## monoclinic CCl₂NP (space group P2₁/m, no. 11)
r²SCAN+D4 results
formation energy per atom: -0.1 eV per atom

## trigonal CCl₂Th₂ (space group P-3m1, no. 164)
r²SCAN+rVV10 results
formation energy per atom: -1.7 eV per atom

## tetragonal CoCs₃F₆ (space group I4/m, no. 87), spin-paired calculation
r²SCAN+U results
density: 4.76 g/cm3

## hexagonal CrK₃Te₃ (space group P6₃/mcm, no. 193)
r2SCAN results
remark: the magnetic order is undecided
magnetization M: 0.4 μB per atom

## rhombohedral GeMn₂O₆Tc (space group R3, no. 146)
the learned potential PET-OMATPES, at its own relaxed structure and not DFT's results
volume after relaxation with a machine learning potential: 10.88 Å3/atom
formation energy from a machine learning potential at its own optimized geometries: -1.838 eV per atom
MLIP energy above competing phases (MLIP-relaxed structures): 15 meV atom⁻¹

## FeSbF8 (space group C2/m)
r2SCAN results
volume per atom: 13 Å3/atom

## monoclinic Br₄N₂Si₂Zn (space group P2₁, no. 4)
r2SCAN results
density: 3.80 g/cm3
decomposition energy (negative if stable): 14 meV atom⁻¹
cohesive energy per atom: 3.94 eV per atom

## monoclinic MnO₃V (space group Cc, no. 9)
r²SCAN+U results
calculated Eg (direct): 0.67 eV